hexagonal Zr₃IrGa₅ [P6̄2m]
functional: PET-OMat-S (machine-learned potential)
elastic constant C44: 88.92 GPa
Poisson's ratio (Voigt–Reuss–Hill average): 0.274
longitudinal wave speed cL in a polycrystal: 4.885 km s⁻¹
polycrystalline shear wave velocity: 2.725 km s⁻¹
ΘD (elastic): 346.4 K

tetragonal CsCuF₃ [I4/mcm]
functional: HSE
elastic constant C44: 19.25 GPa
Poisson's ratio (Voigt–Reuss–Hill average): 0.253
longitudinal wave speed cL in a polycrystal: 3.246 km s⁻¹
polycrystalline shear wave velocity: 1.866 km s⁻¹
ΘD (elastic): 238.1 K

SrCa2NSb [P4/mmm]
functional: GGA-PBEsol
elastic constant C44: 42.22 GPa
Poisson's ratio (Voigt–Reuss–Hill average): 0.174
longitudinal wave speed cL in a polycrystal: 5.370 km s⁻¹
polycrystalline shear wave velocity: 3.374 km s⁻¹
ΘD (elastic): 384.3 K

rhombohedral W₃Te₄ [R3̄]
functional: PET-OMat-S (machine-learned potential)
elastic constant C44: 29.35 GPa
Poisson's ratio (Voigt–Reuss–Hill average): 0.320
longitudinal wave speed cL in a polycrystal: 2.629 km s⁻¹
polycrystalline shear wave velocity: 1.352 km s⁻¹
ΘD (elastic): 151.6 K

tetragonal MnCo₂Ge [I4/mmm]
functional: SevenNet-0 (machine-learned potential)
elastic constant C44: 40.23 GPa
Poisson's ratio (Voigt–Reuss–Hill average): 0.455
longitudinal wave speed cL in a polycrystal: 4.779 km s⁻¹
polycrystalline shear wave velocity: 1.374 km s⁻¹
ΘD (elastic): 204.9 K

rhombohedral BaPdAg₂In₄ [R3̄m]
functional: PET-MAD-S 1.6 (machine-learned potential)
elastic constant C44: 21.26 GPa
Poisson's ratio (Voigt–Reuss–Hill average): 0.336
longitudinal wave speed cL in a polycrystal: 3.191 km s⁻¹
polycrystalline shear wave velocity: 1.585 km s⁻¹
ΘD (elastic): 182.3 K

trigonal Ta₂W₃Mo₄ [P3̄m1]
functional: EAM (force field)
elastic constant C44: 115.1 GPa
Poisson's ratio (Voigt–Reuss–Hill average): 0.303
longitudinal wave speed cL in a polycrystal: 5.309 km s⁻¹
polycrystalline shear wave velocity: 2.823 km s⁻¹
ΘD (elastic): 370.9 K

LaNiO6I [P312]
functional: CHGNet 0.3.0+D3(BJ) (machine-learned potential)
elastic constant C44: 45.77 GPa
Poisson's ratio (Voigt–Reuss–Hill average): 0.378
longitudinal wave speed cL in a polycrystal: 5.495 km s⁻¹
polycrystalline shear wave velocity: 2.434 km s⁻¹
ΘD (elastic): 343.1 K

tetragonal CoNi₅Cu₄ [P4/mmm]
functional: MACE-MPA-0 (machine-learned potential)
elastic constant C44: 110.5 GPa
Poisson's ratio (Voigt–Reuss–Hill average): 0.301
longitudinal wave speed cL in a polycrystal: 5.492 km s⁻¹
polycrystalline shear wave velocity: 2.930 km s⁻¹
ΘD (elastic): 433.3 K

rhombohedral CoPd₂Ni [R3m]
functional: EAM (force field)
elastic constant C44: 51.14 GPa
Poisson's ratio (Voigt–Reuss–Hill average): 0.351
longitudinal wave speed cL in a polycrystal: 4.902 km s⁻¹
polycrystalline shear wave velocity: 2.350 km s⁻¹
ΘD (elastic): 333.1 K

Sc3Pt3CuGe2 [P-62m]
functional: PET-MAD-S 1.6 (machine-learned potential)
elastic constant C44: 55.99 GPa
Poisson's ratio (Voigt–Reuss–Hill average): 0.319
longitudinal wave speed cL in a polycrystal: 4.571 km s⁻¹
polycrystalline shear wave velocity: 2.357 km s⁻¹
ΘD (elastic): 307.6 K

MgHgZn4Te6 [P3m1]
functional: PET-OMAD-S (machine-learned potential)
elastic constant C44: 14.92 GPa
Poisson's ratio (Voigt–Reuss–Hill average): 0.324

hexagonal Na₂TaVSe₄ [P6̄m2]
functional: MACE-MPA-0 (machine-learned potential)
elastic constant C44: 29.42 GPa
Poisson's ratio (Voigt–Reuss–Hill average): 0.238
longitudinal wave speed cL in a polycrystal: 4.085 km s⁻¹
polycrystalline shear wave velocity: 2.394 km s⁻¹
ΘD (elastic): 288.3 K

tetragonal MgSc₂Au₂ [P4/mbm]
functional: PET-OMat-S (machine-learned potential)
elastic constant C44: 39.57 GPa
Poisson's ratio (Voigt–Reuss–Hill average): 0.321
longitudinal wave speed cL in a polycrystal: 3.986 km s⁻¹
polycrystalline shear wave velocity: 2.047 km s⁻¹
ΘD (elastic): 248.4 K

rhombohedral BaSrBiAt [R3m]
functional: PET-MAD-S 1.6 (machine-learned potential)
elastic constant C44: 15.25 GPa
Poisson's ratio (Voigt–Reuss–Hill average): 0.257
longitudinal wave speed cL in a polycrystal: 2.550 km s⁻¹
polycrystalline shear wave velocity: 1.458 km s⁻¹
ΘD (elastic): 134.6 K

rhombohedral HgGa₄Sb₄Te [R3m]
functional: SevenNet-l3i5 (machine-learned potential)
elastic constant C44: 13.64 GPa
Poisson's ratio (Voigt–Reuss–Hill average): 0.250
longitudinal wave speed cL in a polycrystal: 2.813 km s⁻¹
polycrystalline shear wave velocity: 1.623 km s⁻¹
ΘD (elastic): 170.8 K

tetragonal Ca₂ScAg₃ [P4/mmm]
functional: PET-OMAD-S (machine-learned potential)
elastic constant C44: 27.91 GPa
Poisson's ratio (Voigt–Reuss–Hill average): 0.298

rhombohedral Sc₅InGaN₇ [R3m]
functional: MACE-MPA-0 (machine-learned potential)
elastic constant C44: 110.4 GPa
Poisson's ratio (Voigt–Reuss–Hill average): 0.229

trigonal Hf₃Zr₄TaN₈ [P3m1]
functional: PET-OMat-S (machine-learned potential)
elastic constant C44: 115.4 GPa
Poisson's ratio (Voigt–Reuss–Hill average): 0.260

trigonal La₂Pd₆In [P3̄m1]
functional: PET-MAD-S 1.6 (machine-learned potential)
elastic constant C44: 18.94 GPa
Poisson's ratio (Voigt–Reuss–Hill average): 0.377
longitudinal wave speed cL in a polycrystal: 3.764 km s⁻¹
polycrystalline shear wave velocity: 1.672 km s⁻¹
ΘD (elastic): 206.5 K

rhombohedral CaYPS [R3m]
functional: MACE-MPA-0 (machine-learned potential)
elastic constant C44: 52.00 GPa
Poisson's ratio (Voigt–Reuss–Hill average): 0.222
longitudinal wave speed cL in a polycrystal: 6.111 km s⁻¹
polycrystalline shear wave velocity: 3.652 km s⁻¹
ΘD (elastic): 420.1 K

FePd4 [I4/m]
functional: EAM (force field)
elastic constant C44: 81.66 GPa
highest phonon frequency at q = 0 for the cell used in the calculation: 206.6 1/cm
Poisson's ratio (Voigt–Reuss–Hill average): 0.374
longitudinal wave speed cL in a polycrystal: 4.908 km s⁻¹
polycrystalline shear wave velocity: 2.199 km s⁻¹
ΘD (elastic): 305.4 K

RbCrSe2 [R-3m]
functional: PET-OMat-S (machine-learned potential)
elastic constant C44: 25.04 GPa
Poisson's ratio (Voigt–Reuss–Hill average): 0.251
longitudinal wave speed cL in a polycrystal: 4.023 km s⁻¹
polycrystalline shear wave velocity: 2.319 km s⁻¹
ΘD (elastic): 261.1 K

rhombohedral Al₂Te₃ [R3̄]
functional: r²SCAN
elastic constant C44: 16.81 GPa
Poisson's ratio (Voigt–Reuss–Hill average): 0.260
longitudinal wave speed cL in a polycrystal: 3.779 km s⁻¹
polycrystalline shear wave velocity: 2.153 km s⁻¹
ΘD (elastic): 236.0 K